Relaxed structures from a DFT study of interstitial H in amorphous In-Ga oxide (In:Ga = 1:5)

They can include metastable forms and reference structures, such as a clean host or a free molecule. Learned potentials proposed many of the starting structures, and made any amorphous part.

A periodic cell (Ga60HIn12O108, charge +1), relaxed in r2SCAN:
181
Lattice="13.0556 0 0 0 13.0556 0 0 0 13.0556" pbc="T T T"
In 7.937 7.729 0.012
O 0.117 6.918 0.074
O 1.623 11.559 0.086
O 9.333 11.704 0.249
O 11.329 8.933 0.297
O 11.548 5.011 0.403
O 9.517 6.42 0.487
Ga 11.331 6.961 0.485
Ga 0.324 4.705 0.653
O 0.197 2.786 0.768
In 2.026 7.57 0.802
Ga 4.541 9.197 0.782
O 5.825 3.318 0.905
O 4.621 0.596 0.987
O 2.148 5.41 1.023
Ga 4.175 2.37 1.062
Ga 5.55 5.108 1.2
O 9.051 3.687 1.306
O 7.067 6.088 1.339
O 8.584 9.225 1.294
O 3.904 10.843 1.393
O 6.59 12.036 1.356
O 12.289 11.114 1.536
O 10.167 0.636 1.706
Ga 8.661 5.405 1.833
Ga 1.981 10.861 1.752
O 3.828 8.044 2.034
O 1.165 9.179 1.982
Ga 12.279 9.279 1.991
Ga 4.933 12.228 2.13
In 8.503 12.066 2.208
O 0.04 0.561 2.291
O 11.723 7.407 2.283
O 3.095 3.009 2.358
Ga 0.112 2.433 2.616
Ga 11.557 12.566 2.566
O 0.474 4.407 2.712
Ga 2.708 4.818 2.712
O 4.552 5.447 2.702
In 9.324 2.245 2.817
Ga 7.958 8.993 2.991
Ga 4.847 7.157 3.311
O 10.203 11.434 3.296
O 2.065 11.789 3.307
O 8.098 0.686 3.55
O 11.397 2.675 3.453
O 9.368 5.821 3.476
O 6.507 7.956 3.452
O 7.549 10.686 3.58
O 1.51 6.794 3.717
Ga 10.605 7.199 3.69
O 7.687 3.626 3.767
O 12.257 9.453 3.927
O 4.795 11.841 3.917
Ga 0.922 0.094 3.981
O 9.526 8.661 3.958
O 1.338 1.925 4.074
Ga 0.269 5.566 4.159
O 4.812 1.978 4.3
Ga 3.089 2.58 4.389
In 1.067 8.637 4.51
Ga 10.604 10.106 4.521
O 12.213 12.727 4.477
O 2.811 4.465 4.576
H 6.224 8.674 4.619
Ga 6.185 3.024 4.776
Ga 8.612 4.809 4.847
Ga 6.223 11.021 4.764
O 11.792 6.456 4.887
Ga 3.211 11.496 4.925
Ga 11.647 3.273 5.148
O 4.212 7.069 5.112
O 2.833 9.631 5.068
Ga 7.989 0.449 5.336
O 5.884 9.327 5.383
O 0.071 4.263 5.515
O 9.885 3.689 5.574
O 5.577 4.601 5.552
O 1.96 12.706 5.601
Ga 3.819 5.37 5.943
Ga 4.211 8.726 5.926
O 7.437 2.112 6.049
O 6.936 12.16 6.004
Ga 11.282 12.699 6.039
O 9.659 0.573 6.121
O 10.664 10.954 6.165
O 8.056 5.76 6.262
O 2.728 2.642 6.462
O 0.36 8.238 6.515
O 10.309 8.418 6.494
O 11.571 2.187 6.644
Ga 11.817 7.347 6.563
O 4.272 11.451 6.561
Ga 9.659 2.324 6.83
Ga 1.354 3.845 6.778
O 2.15 5.472 7.01
Ga 6.404 5.358 7.108
O 5.141 1.222 7.325
Ga 1.343 12.35 7.263
O 12.653 12.908 7.317
Ga 5.691 12.53 7.387
In 8.967 7.112 7.667
O 4.44 8.923 7.724
O 4.598 5.588 7.753
O 11.09 6.253 7.816
Ga 10.373 9.987 7.757
Ga 3.452 1.697 7.859
Ga 6.919 2.051 7.891
O 1.859 10.723 7.876
Ga 12.633 1.622 8.02
O 6.391 3.775 8.186
O 6.852 6.907 8.177
Ga 3.7 10.575 8.295
O 7.285 0.292 8.423
O 8.88 2.503 8.449
O 0.609 3.13 8.353
O 1.972 0.618 8.452
In 0.774 9.027 8.456
O 8.965 9.072 8.589
Ga 2.305 5.997 8.787
O 11.803 9.37 8.785
O 10.168 11.727 8.784
Ga 5.542 7.952 8.862
O 5.058 11.725 8.934
O 2.347 7.808 8.95
Ga 4.874 4.218 9.275
O 11.566 1.204 9.402
O 4.037 2.466 9.442
O 9.112 5.803 9.408
Ga 8.617 12.589 9.413
O 0.557 5.732 9.539
Ga 10.985 5.827 9.585
O 3.241 4.873 9.921
O 6.375 9.248 9.929
Ga 0.265 3.896 10.141
O 11.44 4.114 10.108
O 3.352 10.137 10.147
Ga 11.335 12.484 10.113
In 10.072 2.487 10.19
Ga 8.201 9.492 10.16
Ga 1.315 0.507 10.262
O 4.53 7.394 10.301
Ga 5.929 11.009 10.361
O 7.767 11.31 10.402
O 0.146 12.156 10.391
Ga 7.774 5.234 10.485
Ga 11.735 8.979 10.627
O 6.186 4.258 10.718
Ga 2.915 8.381 10.715
O 0.533 8.711 10.706
O 9.594 0.39 10.774
O 0.577 2.085 10.949
O 11.496 7.089 10.893
O 2.915 0.195 11.095
Ga 4.039 1.655 11.111
Ga 0.426 6.745 11.229
O 11.182 10.637 11.332
O 7.22 6.724 11.377
O 5.78 1.27 11.525
O 8.75 3.918 11.527
O 2.27 6.909 11.708
O 9.042 8.933 11.656
O 0.786 4.643 11.821
Ga 5.468 7.052 11.794
In 3.259 11.303 11.915
In 2.923 4.851 12.004
O 5.34 11.599 11.973
In 6.983 2.848 12.247
O 10.722 2.387 12.292
O 11.731 0.153 12.405
O 3.494 2.844 12.424
Ga 12.53 1.823 12.464
In 12.739 11.407 12.541
O 3.146 9.136 12.58
Ga 9.771 0.431 12.798
O 4.65 5.782 12.805
Ga 6.268 0.008 12.871
Ga 10.142 4.03 12.887
O 5.925 8.481 12.934
Ga 9.855 10.02 12.934
O 7.928 1.068 12.982

A periodic cell (Ga60HIn12O108, charge +1), relaxed in HSE06:
181
Lattice="13.0556 0 0 0 13.0556 0 0 0 13.0556" pbc="T T T"
In 7.93 7.721 0.028
O 0.11 6.929 0.056
O 1.619 11.541 0.061
O 9.345 11.694 0.266
O 11.55 5.018 0.388
O 11.303 8.923 0.356
O 9.519 6.432 0.518
Ga 11.335 6.961 0.516
Ga 0.323 4.704 0.65
O 0.184 2.792 0.776
In 2.018 7.576 0.782
Ga 4.527 9.192 0.774
O 5.826 3.319 0.88
O 4.622 0.599 0.99
Ga 4.179 2.371 1.049
O 2.134 5.424 1.03
Ga 5.553 5.106 1.189
O 9.083 3.692 1.337
O 7.073 6.072 1.344
O 8.561 9.216 1.303
O 3.903 10.84 1.383
O 6.593 12.06 1.359
O 12.306 11.116 1.539
O 10.156 0.637 1.704
Ga 1.976 10.859 1.733
Ga 8.668 5.404 1.847
O 1.167 9.178 1.944
O 3.82 8.041 2.023
Ga 12.296 9.276 1.996
Ga 4.928 12.222 2.119
In 8.502 12.071 2.211
O 0.027 0.571 2.298
O 11.747 7.387 2.308
O 3.117 3.017 2.351
Ga 0.109 2.438 2.623
Ga 11.555 12.566 2.554
O 0.472 4.409 2.716
Ga 2.72 4.814 2.703
O 4.553 5.459 2.683
In 9.341 2.24 2.826
Ga 7.96 8.999 3.004
Ga 4.844 7.164 3.302
O 10.205 11.435 3.283
O 2.061 11.784 3.291
O 6.497 7.974 3.448
O 11.396 2.679 3.465
O 9.354 5.832 3.493
O 8.129 0.687 3.561
O 7.55 10.694 3.58
Ga 10.606 7.195 3.694
O 7.7 3.619 3.787
O 1.496 6.808 3.758
O 12.273 9.458 3.926
O 4.787 11.832 3.905
Ga 0.919 0.087 3.969
O 9.542 8.669 3.953
O 1.356 1.913 4.053
Ga 0.264 5.568 4.158
O 4.814 1.991 4.316
Ga 3.092 2.585 4.385
In 1.053 8.629 4.549
Ga 10.617 10.118 4.503
O 12.211 12.721 4.471
O 2.824 4.467 4.568
H 6.209 8.689 4.608
Ga 6.191 3.029 4.783
Ga 6.219 11.03 4.755
Ga 8.617 4.808 4.863
O 11.782 6.448 4.897
Ga 3.203 11.487 4.915
O 4.215 7.072 5.106
O 2.819 9.626 5.079
Ga 11.643 3.283 5.157
Ga 7.998 0.451 5.344
O 5.871 9.338 5.365
O 0.076 4.259 5.51
O 9.885 3.686 5.59
O 5.586 4.607 5.552
O 1.944 12.681 5.589
Ga 3.828 5.372 5.939
Ga 4.21 8.726 5.92
O 6.925 12.171 5.994
Ga 11.285 12.689 6.033
O 9.665 0.569 6.131
O 7.434 2.104 6.055
O 10.67 10.943 6.157
O 8.062 5.75 6.281
O 2.717 2.635 6.461
O 0.338 8.226 6.528
O 10.291 8.404 6.513
O 11.572 2.191 6.641
Ga 11.796 7.336 6.569
O 4.263 11.456 6.554
Ga 9.669 2.318 6.841
Ga 1.355 3.847 6.778
O 2.166 5.46 7.017
Ga 6.406 5.353 7.114
O 5.135 1.215 7.35
Ga 1.341 12.349 7.257
O 12.655 12.916 7.307
Ga 5.683 12.528 7.379
In 8.955 7.112 7.681
O 4.441 8.926 7.715
O 4.604 5.566 7.75
O 11.074 6.25 7.824
Ga 10.378 9.973 7.752
Ga 3.444 1.702 7.859
Ga 6.919 2.044 7.89
O 1.855 10.724 7.876
Ga 12.633 1.628 8.008
O 6.392 3.763 8.182
O 6.841 6.924 8.156
Ga 3.698 10.574 8.286
O 7.291 0.29 8.423
O 1.965 0.616 8.449
O 0.609 3.129 8.35
In 0.789 9.02 8.443
O 8.893 2.493 8.46
O 8.988 9.063 8.616
Ga 2.321 5.989 8.792
O 11.826 9.39 8.77
O 10.167 11.72 8.782
O 2.352 7.799 8.941
Ga 5.547 7.971 8.862
O 5.067 11.707 8.92
Ga 4.883 4.211 9.275
O 11.564 1.214 9.385
O 4.017 2.475 9.443
O 9.1 5.812 9.424
Ga 8.622 12.589 9.411
O 0.581 5.72 9.548
Ga 10.969 5.83 9.589
O 3.272 4.892 9.936
O 6.385 9.259 9.926
Ga 0.259 3.898 10.143
O 11.438 4.12 10.099
O 3.34 10.141 10.137
Ga 11.332 12.498 10.081
In 10.086 2.488 10.191
Ga 8.207 9.498 10.172
Ga 1.304 0.514 10.258
O 4.539 7.421 10.303
Ga 5.935 11.016 10.355
O 7.769 11.314 10.397
O 0.119 12.179 10.399
Ga 7.783 5.231 10.515
Ga 11.762 8.983 10.6
O 6.206 4.241 10.708
Ga 2.909 8.383 10.706
O 0.551 8.699 10.677
O 9.622 0.376 10.766
O 0.562 2.085 10.948
O 11.508 7.104 10.86
O 2.9 0.2 11.09
Ga 4.021 1.66 11.11
Ga 0.428 6.748 11.219
O 7.213 6.71 11.404
O 11.203 10.6 11.357
O 5.757 1.276 11.531
O 8.748 3.916 11.551
O 2.27 6.912 11.709
O 9.013 8.939 11.68
O 0.796 4.635 11.825
Ga 5.461 7.055 11.797
In 3.253 11.301 11.895
In 2.919 4.857 12.004
O 5.33 11.608 11.958
In 6.976 2.837 12.229
O 10.727 2.396 12.276
O 11.73 0.166 12.443
O 3.484 2.849 12.421
Ga 12.527 1.83 12.47
In 12.726 11.428 12.55
O 3.147 9.139 12.566
Ga 9.77 0.413 12.797
O 4.652 5.769 12.792
Ga 6.258 0.012 12.867
O 7.925 1.058 12.935
Ga 10.145 4.021 12.901
O 5.916 8.466 12.948
Ga 9.85 10.003 12.952
